- Co4Mn3CrS8 (space group P-4, tetragonal): r²SCAN net magnetization 0.44 μB/atom
- Hf3Ti3N5 (space group Cm, monoclinic), V_N[0] center: r²SCAN neutral vacancy formation energy E_f for the highest-electronegativity element 3.59 eV, vacancy-induced change in total magnetic moment 0.00 μ_B
- nickeline (NiAs) (space group P63/mmc), (11-24) surface, no spin: PBEsol workfunction 4.93 eV
- (01-15)-oriented Sc5Hf2Ta3Os10 surface (space group R-3m, rhombohedral): r²SCAN specific surface energy 3.07 J m-2
- (010)-oriented Ti8CN2 surface (space group C2/m, monoclinic): r²SCAN workfunction 3.20 eV
- ScCu4As2 (space group P42/mnm, tetragonal): r²SCAN net magnetization 0.00 μB/atom
- Ba2PdH4 (space group P21/c), (010) surface: r2SCAN+rVV10 specific surface energy 0.68 J m-2
- NaLi6Be4Mo9Si14N36 (space group Amm2, orthorhombic): r2SCAN+rVV10 computed band-gap energy 0.00 eV